| Formula | Symmetry | Case | Functional | Remark | Net spin moment of the cell [μB] |
|---|---|---|---|---|---|
| Rh3Bi2S2 | R-3m | Mn substituting for Rh, 1 in 12 | HSE06 | doubtful | 6.565 |